crystal, symmetry, system, experiment, theory, result
CdSbS2Br, C2/m, -, -, r²SCAN+rVV10, magnetic moment per atom 0.0 Bohr magnetons per atom
LiMgN, No. 156, -, -, r²SCAN, magnetic moment per atom 0.0 Bohr magnetons per atom
CsAg2I2Cl, No. 123, -, -, r²SCAN+rVV10, magnetic moment per atom 0.0 Bohr magnetons per atom
Sr2CuAuAs2, No. 59, -, -, r²SCAN+rVV10, mass per unit volume 7.00 g/cm^3; energy relative to competing phases 1 meV/atom; E_coh per atom 3.99 eV atom⁻¹
K2PdBr2Cl2, No. 5, -, -, r²SCAN+rVV10, magnetic moment per atom 0.0 Bohr magnetons per atom
TaCo2Ir, No. 123, transition: Curie, -, "r²SCAN disordered spins, mean field", T_C^MFA (disordered spins) 173 K
Al2CO, No. 33, -, "Al2CO (wurtzite type, P63mc): density 3.09 g/cm³ (X-ray density, x-ray diffraction)", r²SCAN, mass per unit volume 3.06 g/cm^3; energy relative to competing phases 81 meV/atom; E_coh per atom 5.84 eV atom⁻¹
NaBeAsO4, No. 9, -, -, r²SCAN, average volume per atom 12 A^3/atom
Cs6PtSeI2, No. 129, -, -, HSE, calculated E_g (direct) 2.57 eV
HfZnGeO, P4/nmm, -, -, HSE, magnetic moment per atom 0.0 Bohr magnetons per atom
cristobalite-type AlPO4, No. 82, -, AlPO4 (phase not stated): optical gap 8.1 eV, GGA-PBE, calculated electronic band gap 5.7 eV
NiMnCr2O6, No. 146, -, -, r²SCAN+U, shear modulus of elasticity 121 GPa; Young's modulus (Y) 309 GPa
Hf(HPO3)2, No. 147, -, -, HSE, calculated electronic band gap 7.0 eV
MgTaS3, No. 63, -, -, GGA-PBE, mass per unit volume 5.68 g/cm^3; energy relative to competing phases 228 meV/atom; E_coh per atom 4.75 eV atom⁻¹; electronic DOS g(E_F) 0.29 per eV per atom
FeSbO4, No. 30, -, "FeSbO4 (rutile, P42/mnm): density 6 g/cm³ (powder)", r²SCAN+rVV10, mass per unit volume 6.20 g/cm^3; energy relative to competing phases -71 meV/atom; E_coh per atom 4.85 eV atom⁻¹
BaMgBi2, Imm2, -, -, r²SCAN, average volume per atom 35 A^3/atom